Simulation summary

bare AlN(10-10) surface, C atom (in C9H24HfN3; bonded to 3 H and N; C-N 1.45 Å; one of 2 alike) of reacted Hf(NEtMe)4 (split into C9H24HfN3 (on Al and N) and C3H8N (on Al)), coverage 0.59 × 10¹⁴ cm⁻² by HSE06 ΔSCF on r²SCAN+rVV10 geometries (remark: not checked against measurements; other products may be lower) → core-level shift of C 1s, referenced to C bonded to 3 H and N in isolated Hf(NEtMe)4, mean of 4 such atoms 0.12 eV
low-cristobalite SiO₂ (101) facet terminated by single silanols at 4.9/nm², C atom (in C2H7Cl2HfN2; bonded to 3 H and N; one of 2 alike) of the adsorbed product of the step O-HfCl3* + Me2NNH2 → O-HfCl2(NHNMe2)* + HCl (earlier: HfCl4 binds at O-H and loses Cl as HCl), coverage 0.61 × 10¹⁴ cm⁻² by HSE06 ΔSCF on r²SCAN+rVV10 geometries (remark: not checked against measurements; the product may have lower forms) → core-level C 1s binding-energy shift (relative to C bonded to 3 H and N in gaseous Me2NNH2, a mean over 2 such atoms) -0.45 eV
heterostructure of SiO₂ on 4H-SiC with (1-100) substrate orientation, C atom (bonded to 4 Si at 1.84 to 1.91 Å; 3.2 Å from the defect's centre; 1.9 Å into the 4H-SiC from the interface) at a C vacancy (charge -2; 3.7 Å into the 4H-SiC from the interface) in a stack by r²SCAN ΔSCF on HSE06 geometries (remark: atoms' shifts narrowly missed their lab check; one small model of the interface) → C 1s BE shift vs. the same atom without the defect -1.10 eV
Ru(0001), with a quarter layer of O in hcp hollows (2×2), C atom (bonded to H, 2 C and Pt) of intact adsorbed Pt(MeCp)Me3, coverage 0.99 per nm² by r²SCAN ΔSCF on r²SCAN+rVV10 geometries (remark: not checked against measurements; partly dissociated, with a bond stretched by over 18%) → core-level C 1s binding-energy shift (relative to C bonded to H, 2 C and Pt in gaseous Pt(MeCp)Me3, 1.41, 1.43 and 2.33 Å from its heavy neighbours, after adding the adsorbate-free surface's work function) -1.46 eV, initial-state part of the C 1s shift (relative to C bonded to H, 2 C and Pt in gaseous Pt(MeCp)Me3, 1.41, 1.43 and 2.33 Å from its heavy neighbours, after adding the adsorbate-free surface's work function) 1.13 eV, final-state (screening) part of the C 1s shift (relative to C bonded to H, 2 C and Pt in gaseous Pt(MeCp)Me3, 1.41, 1.43 and 2.33 Å from its heavy neighbours, after adding the adsorbate-free surface's work function) -2.59 eV
uncovered (100) face of Si₀.₅Ge₀.₅, reconstructed into asymmetric dimers with primitive (2×2) periodicity, C atom (bonded to 3 C) of intact adsorbed Ru(EtCp)2, coverage 0.82 × 10¹⁴ cm⁻² by PBEsol ΔSCF on r²SCAN+rVV10 geometries (remark: not checked against measurements; one random arrangement of the alloy; partly dissociated, with a bond stretched by over 18%; less sure, as electrons probably drifted into a level that the hole pulls down) → core-level C 1s binding-energy shift (relative to C bonded to 3 C and Ru in gaseous Ru(EtCp)2) -0.94 eV
Ir(111), with a quarter layer of O in fcc hollows (2×2), C atom (bonded to H, 2 C and Ir; C-C 1.45 to 1.53 Å, C-Ir 2.17 Å) of intact adsorbed (1,3-cyclohexadiene)(methylcyclopentadienyl)iridium, coverage 0.98 per nm² by RPBE ΔSCF on r²SCAN+rVV10 geometries (remark: not checked against measurements; partly dissociated, with a bond stretched by over 18%; a bond of the surface opens) → core-level C 1s binding-energy shift (relative to C bonded to H, 2 C and Ir in gaseous Ir(MeCp)(chd), 1.44, 1.44 and 2.18 Å from its heavy neighbours, after adding the adsorbate-free surface's work function) -0.89 eV
4H-SiC [P63mc], Re on Si's site, 4H polytype, charge -1, on the Si site with 4 C at 1.89 to 1.90 Å, atom: C with 3 Si at 1.83 Å and 1 Re at 2.03 Å, 2.0 Å from the defect by HSE06 ΔSCF on r²SCAN geometries (remark: such values missed their lab check) → C 1s binding energy shift with respect to the corresponding site in the pristine bulk -0.99 eV, C 1s binding energy minus its site-averaged value in the defect-free lattice -1.02 eV
clean (-111) face of HfO₂ in the monoclinic phase, C atom (in C4H10Ga; bonded to 3 H and C; 2.2 Å above the adsorbate-free surface's top heavy atom) of the adsorbed product of the step GaEt3 → GaEt2* + Et*, coverage 0.76 × 10¹⁴ cm⁻² by PBEsol ΔSCF on r²SCAN+rVV10 geometries (remark: not checked against measurements; the product may have lower forms) → C 1s core-level shift with respect to C bound to 3 H and one C in gas-phase triethylgallium -0.67 eV
pristine Ti(0001), C atom (in C6H12NSi2; bonded to 3 H and Si; C-Si 1.87 Å; one of 2 alike) of reacted SiMe3(NHSiMe3) (split into C6H12NSi2 (on Ti) and 7 × H (on Ti)), coverage 0.84 × 10¹⁴ cm⁻² by RPBE ΔSCF on r²SCAN+rVV10 geometries (remark: not checked against measurements; other products may be lower; the hole is probably overscreened in this small cell; a charge-transfer final state, so the main line may lie higher) → core-level C 1s binding-energy shift (relative to C bonded to 3 H and Si in gaseous SiMe3(NHSiMe3), after adding the adsorbate-free surface's work function) -0.77 eV
hydroxylated wurtzite ZnO(10-10), with 3.0 terminal OH, 3.0 bridging OH and 3.0 H2O per nm², C atom (in C5H5Mg; bonded to H, 2 C and Mg; one of 5 alike) of the adsorbed product of the step O-H* + MgCp2 → O-Mg(C5H5)* + CpH, coverage 0.75 per nm² by r²SCAN ΔSCF on r²SCAN+rVV10 geometries (remark: not checked against measurements; the product may have lower forms) → C 1s binding energy shift relative to C bonded to H, 2 C and Mg in gas-phase MgCp2 -1.70 eV, initial-state part of the C 1s binding-energy shift relative to C bonded to H, 2 C and Mg in gas-phase MgCp2 -0.69 eV, screening contribution to the C 1s CLS with respect to C bonded to H, 2 C and Mg in MgCp2(g) -1.01 eV
Mo(110) surface with a 1/2 ML (2×1) oxygen overlayer in threefold sites, C atom (in C4H9S; bonded to 2 H and 2 C; one of 2 alike) of reacted BuSH (split into C4H9S (on Mo) and H (on Mo)), coverage 0.89 × 10¹⁴ cm⁻² by RPBE ΔSCF on r²SCAN+rVV10 geometries (remark: not checked against measurements; other products may be lower; the hole is probably overscreened in this small cell) → core-level C 1s binding-energy shift (relative to C bonded to 2 H and 2 C in gaseous BuSH, the lower in binding energy of 2 such, after adding the adsorbate-free surface's work function) -0.95 eV
p(2×2) asymmetric-dimer reconstruction of clean Ge(100), C atom (in C5H5Mg; bonded to H, 2 C and Mg; one of 5 alike) of the adsorbed product of the step MgCp2 → Mg(C5H5)* + C5H5*, coverage 0.78 × 10¹⁴ cm⁻² by r²SCAN ΔSCF on r²SCAN+rVV10 geometries (remark: not checked against measurements; the product may have lower forms) → C 1s binding energy shift relative to C bonded to H, 2 C and Mg in gas-phase MgCp2 -0.97 eV, initial-state part of the C 1s binding-energy shift relative to C bonded to H, 2 C and Mg in gas-phase MgCp2 0.41 eV, screening contribution to the C 1s CLS with respect to C bonded to H, 2 C and Mg in MgCp2(g) -1.38 eV
pristine W(110), C atom (bonded to 2 H, C and Zn, and to W of the surface) of intact adsorbed ZnEt2, coverage 0.88 × 10¹⁴ cm⁻² by PBEsol ΔSCF on r²SCAN+rVV10 geometries (remark: not checked against measurements; at best metastable, as a reacted form is lower) → core-level C 1s binding-energy shift (relative to C bonded to 2 H, C and Zn in gaseous ZnEt2, after adding the adsorbate-free surface's work function) -0.82 eV
amorphous Al₂O₃ surface with OH at an areal density of 7.2 nm⁻², C atom (bonded to 3 H and C; one of 6 alike) of intact adsorbed W(NtBu)2(NMe2)2, coverage 0.45 × 10¹⁴ cm⁻² by HSE06 ΔSCF on r²SCAN+rVV10 geometries (remark: not checked against measurements; one small patch, and a learned potential made the glass; the surface is metastable, as it has a lower form; at best metastable, as a reacted form is lower) → core-level C 1s binding-energy shift (relative to C bonded to 3 H and C in gaseous W(NtBu)2(NMe2)2) 0.06 eV
TiO₂(001) (anatase, hydroxylated, terminal OH at 4.7 nm⁻²), C atom (bonded to 3 H and N; one of 2 alike) of intact adsorbed HNMe2, coverage 0.78 × 10¹⁴ cm⁻² by PBEsol ΔSCF on r²SCAN+rVV10 geometries (remark: not checked against measurements; the real surface's full reconstruction is left out; at best metastable, as a reacted form is lower) → C 1s XPS chemical shift relative to C bonded to 3 H and N in gaseous dimethylamine (HNMe2) -0.27 eV
Si(100)-(2×1):Cl with Cl–Si–Si–Cl dimers, C atom (bonded to 3 H and Al; one of 2 alike) of intact adsorbed AlHMe2, coverage 0.85 × 10¹⁴ cm⁻² by PBEsol ΔSCF on r²SCAN+rVV10 geometries (remark: not checked against measurements; at best metastable, as a reacted form is lower) → core-level C 1s binding-energy shift (relative to C bonded to 3 H and Al in gaseous AlHMe2) -1.57 eV
bare TiN(100) surface, C atom (bonded to 3 H and N; one of 2 alike) of intact adsorbed SiH3(NMe2), coverage 0.86 × 10¹⁴ cm⁻² by r²SCAN ΔSCF on r²SCAN+rVV10 geometries (remark: not checked against measurements; the hole is probably overscreened in this small cell) → core-level C 1s binding-energy shift (relative to C bonded to 3 H and N in gaseous SiH3(NMe2), after adding the adsorbate-free surface's work function) -2.11 eV, final-state (screening) part of the C 1s shift (relative to C bonded to 3 H and N in gaseous SiH3(NMe2), after adding the adsorbate-free surface's work function) -2.02 eV
Pt(111), with a quarter layer of O in fcc hollows (2×2), C atom (in C9H9O3Ru; bonded to 3 C and Ru; one of 2 alike) of the adsorbed product of the step Ru(dmbd)(CO)3 → C9H9O3Ru* + H* (Ru(dmbd)(CO)3 dissociates at a C-H bond of one of the diene's methyls; dmbd = 2,3-dimethylbutadiene), coverage 0.94 per nm² by PBEsol ΔSCF on r²SCAN+rVV10 geometries (remark: not checked against measurements; the program warned about the relaxation's electronic state; the product may have lower forms) → core-level C 1s binding-energy shift (relative to C bonded to 3 C and Ru in gaseous Ru(dmbd)(CO)3, after adding the adsorbate-free surface's work function) -1.10 eV
clean (001)-oriented C54 TiSi₂ surface, C atom (bonded to 2 H, and to 2 Si and Ti of the surface) of intact adsorbed CH2, coverage 0.64 × 10¹⁴ cm⁻² by r²SCAN ΔSCF on r²SCAN+rVV10 geometries (remark: not checked against measurements; the thin slab distorts; the surface is metastable, as it has a lower form) → XPS chemical shift of C 1s vs. C bonded to 4 H in CH₄(g) (adsorbate-free surface work function added) -2.70 eV, initial-state C 1s binding energy shift (vs. C bound to 4 H in gaseous CH₄, work function of the adsorbate-free surface added) 1.54 eV, final-state (FS) term of the C 1s CLS (ref. C bound to 4 H in CH₄ gas, adsorbate-free surface WF added) -4.24 eV
bare InP(110), C atom (bonded to O and 2 C, and to P of the surface) of intact adsorbed hexafluoroacetylacetone (enol), coverage 0.68 per nm² by HSE06 ΔSCF on r²SCAN+rVV10 geometries (remark: not checked against measurements) → C 1s binding energy shift relative to C bonded to O and 2 C in gas-phase Hhfac (heavy-atom neighbors at 1.31, 1.36 and 1.52 Å) -2.56 eV
clean amorphous InGaZnO₄ surface, C atom (bonded to 3 H and N; one of 8 alike) of intact adsorbed Hf(NMe2)4, coverage 0.86 × 10¹⁴ cm⁻² by HSE06 ΔSCF on r²SCAN+rVV10 geometries (remark: not checked against measurements; one small patch, and a learned potential made the glass; partly dissociated, with a bond stretched by over 18%) → C 1s core-level shift (CLS) vs. C bonded to 3 H and N in gas-phase TDMAH, averaged over 8 such atoms 0.62 eV
pristine Cu(100), C atom (in C2H6Al; bonded to 3 H and Al, and to Cu of the surface) of the adsorbed product of the step AlMe3 → AlMe2* + Me*, coverage 0.99 × 10¹⁴ cm⁻² by r²SCAN ΔSCF on r²SCAN+rVV10 geometries (remark: not checked against measurements; the product may have lower forms) → ΔBE(C 1s) vs. C bonded to 3 H and Al in AlMe3(g) (adsorbate-free surface work function added) -1.52 eV, initial-state part of the C 1s shift (relative to C bonded to 3 H and Al in gaseous AlMe3, after adding the adsorbate-free surface's work function) 1.29 eV, final-state (screening) part of the C 1s shift (relative to C bonded to 3 H and Al in gaseous AlMe3, after adding the adsorbate-free surface's work function) -2.81 eV
uncovered, distorted (100) face of TaN in its cubic phase, C atom (bonded to N and 5 Ta of the surface) of reacted CF2 (split into C (on N and Ta) and 2 × F (on Ta)), coverage 0.65 × 10¹⁴ cm⁻² by RPBE ΔSCF on r²SCAN+rVV10 geometries (remark: not checked against measurements; the thin slab distorts; the surface is metastable, as it has a lower form; the slab is probably too thin, so it may be 0.4 eV off; other products may be lower) → XPS chemical shift of C 1s vs. C bonded to 2 F in CF₂(g) (adsorbate-free surface work function added) -10.52 eV
pristine Pd(111), C atom (in C2H5; bonded to 3 H and C; one of 2 alike) of reacted GaEt3 (split into C2H5Ga (on Pd) and 2 × C2H5 (on Pd)), coverage 0.95 × 10¹⁴ cm⁻² by PBEsol ΔSCF on r²SCAN+rVV10 geometries (remark: not checked against measurements; other products may be lower) → ΔBE (C 1s, adsorbate-free surface WF added) vs. C bonded to 3 H and C in TEGa gas -1.06 eV